First-principles data

When LiRuCd2 (Fm-3m) (on the lattice of LiRuGa2) is calculated with DFT (PBE), the DOS near EF (about ±0.2 eV) is 0.431 states/eV per atom and the mean Fermi velocity ⟨vF⟩ is 5.576 10⁵ m/s.
When CoF3 (R-3c) is calculated with DFT (PBEsol), the DOS near EF (about ±0.2 eV) is 1.108 states/eV per atom, the spin polarization near EF is -63.98 % and the maximum local spin moment is 2.258 μB. Experiment gives CoF3 (R-3c) an ordered moment of 4.4 μB (for Co, 4.2 K).
When Ti3Co3Ge2Si (P-6) (+2% biaxial strain in the (0001) plane, other dimensions held) is calculated with DFT (PBEsol), the DOS near EF (about ±0.2 eV) is 0.867 states/eV per atom, the elastic strain energy is 12.96 meV atom⁻¹ and the mean biaxial stress (tension positive) is 7.673 GPa.
We ran DFT (r2SCAN) on CrPd3 (R-3m) (remark: not the ground state) and found that its DOS near EF (about ±0.2 eV) is 0.967 states/eV per atom, its mean Fermi velocity ⟨vF⟩ is 3.467 10⁵ m/s, its spin polarization near EF is 44.61 % and its maximum local spin moment is 3.110 μB.